We ran HSE06 on a Li$_{C}$ center in 3C-silicon carbide (defect charge +1, spin moment 2 μ$_{B}$, off-center Li in a vacancy-interstitial-like configuration) (remark: from a small supercell, whose images affect the defect strongly) and found that its Li–C distance for the 2 nearest C atoms among the neighbors of Li and of its initial site is 1.96 Å, its Li–C distance for the 3rd nearest C atom among the neighbors of Li and of its initial site is 1.97 Å, its minimum lithium–silicon separation within the combined coordination environment of Li and its starting site is 2.21 Å, its Li–Si distance for the 2nd to 3rd nearest Si atoms among the neighbors of Li and of its initial site is 2.25 Å, its Li–Si distance (4th to 5th nearest Si among the neighbors of Li and of its initial site) is 2.36 Å and its distance r(Li–Si) to the 6th nearest Si (counting atoms neighbouring Li or its site before relaxation) is 2.37 Å.